[DFT-HSE06] SrCuGa2Al [I-4m2, #119], (1 0 0) slab, film 6.3 angstroms in thickness: work function φ = 3.49 eV